When a Bi-on-Mg substitution in Cd1 Mg3 Te4 in #215 (atomically ordered alloy) is calculated with HSE06, the nearest-neighbour distance d$_{NN}$ of Bi (neighbour: Te), charge 0 is 3.01 Å, the off-center displacement of Bi (charge state 0) is 0.78 Å, the nearest-neighbour distance d$_{NN}$ of Bi (neighbour: Te), charge -1 is 3.03 Å and the off-center displacement of Bi (charge state -1) is 1.06 Å.